At the DFT (PBEsol) level, W6RhPt (P4/mmm, tetragonal) shows a heat of formation of 0.05 eV per atom.
At the PET-OMat-S (machine-learned potential) level, Ni4PtGe3 (Pm, monoclinic) shows a heat of formation of -0.24 eV per atom.
At the DFT (PBEsol) level, Cs4NiAs2Cl12 (R-3m, rhombohedral) shows a heat of formation of -1.34 eV per atom.
At the PBE+SOC level, CsAgH2 (R-3m) (remark: doubtful: it includes the strain energy of another functional's geometry) shows a heat of formation of 0.25 eV per atom.
According to rev-vdW-DF2, HfPtTe4 (P2/m, monoclinic) has a heat of formation of -0.48 eV per atom.
At the DFT (PBE) level, Zr2Ru2AsP (P-6, hexagonal) (remark: doubtful: it includes the strain energy of another functional's geometry) shows a heat of formation of -0.93 eV per atom.
At the DFT (PBE) level, LaRh2Ge2 (I4/mmm, tetragonal) shows a heat of formation of -0.86 eV per atom.
At the DFT (PBEsol) level, Hf4CN3 (R-3m, rhombohedral) shows a heat of formation of -1.75 eV per atom.
At the MACE-MPA-0 (machine-learned potential) level, Cd3ZnS4 (Cm, monoclinic) shows a heat of formation of -0.68 eV per atom.
At the DFT-LDA level, FeCo3PdNi3 (P-4m2, tetragonal) (remark: doubtful: it includes the strain energy of another functional's geometry) shows a heat of formation of 0.04 eV per atom.
Measurements on ZrSi (Pnma) find a formation enthalpy of -37 kcal/mol (FeB type, 298 K). At the DFT (PBEsol) level, α-ZrSi (Pnma, orthorhombic) shows a heat of formation of -1.03 eV per atom.
According to MACE-MPA-0 (machine-learned potential), MoC2 (I4/mmm, tetragonal) has a heat of formation of 0.91 eV per atom.